Calculated properties

Crystal & Symmetry & Case & Functional & Remark & Result \\
\hline
La2PAs & P4/mmm & neutral As vacancy, 32-atom cell, from the pure elements & r²SCAN & doubtful: it includes the strain energy of another functional's geometry & formation energy 3.50 eV \\
cubic FeSeS & P2_13 & neutral missing selenium atom, 24-site supercell & AM05 & - & computed gap between filled and empty levels 0.000 eV \\
hexagonal InZr3 & P6_3/mmc & - & GGA-PBEsol & - & formation energy -0.27 eV per atom \\
hexagonal Cu2Hf & P6/mmm & (10-11) surface, thickness t = 6.7 Å & HSEsol & - & density of states within about 0.2 eV of the Fermi level 0.513 states/eV per atom \\
hexagonal Co5W & P-62m & (10-10) surface, thickness t = 15.1 Å & GGA-PBEsol & - & density of states within about 0.2 eV of the Fermi level 1.207 states/eV per atom; spin polarisation near the Fermi level -34.43 %; largest spin moment on one atom 1.454 μB \\
InAl3P2Sb2 & R3m & (11-20) surface, 6.3 Å film & GGA-PBEsol & - & electron affinity 4.94 eV \\
hexagonal AlAu & P-6m2 & indium substituting for aluminum, with 8.33% indium & MS-B86bl & - & density of states within about 0.4 eV of the Fermi level 0.276 states/eV per atom \\
monoclinic Mo3TiTe8 & Cm & iodine substituting for tellurium (site 1 of 4), substitution level 1/16 & HSE & - & density of states within about 0.4 eV of the Fermi level 0.202 states/eV per atom \\